We ran ωB97X-D3(BJ) on gaseous SnCl3(NEtMe) (name: trichloro(ethylmethylamido)tin) and found that its largest Cl-Sn-N angle is 114 degrees. We ran ωB97X-D3(BJ) on gaseous SnCl4(NCMe)⁺ (doublet, cation of: (acetonitrile)tetrachlorotin) and found that its largest Cl-Sn-N angle is 156 degrees.